We ran HSE06 on r²SCAN geometries on an O atom (bonded to 1 Ga and 2 Zn; 3.56 Å from the defect) at interstitial H (charge -1; as a hydroxyl; nearest metals Zn at 2.6 Å, Zn at 2.7 Å, In at 2.7 Å, In at 2.9 Å and Zn at 3.4 Å) in amorphous InGaZnO4 (remark: such values missed their lab check; a learned potential made the glass; it may ionize in a larger cell; metals trap two of the electrons, and in HSE06 such forms are almost never as stable as charge +1) and found that its nuclear quadrupole coupling constant C_Q of ¹⁷O is -3.50 MHz.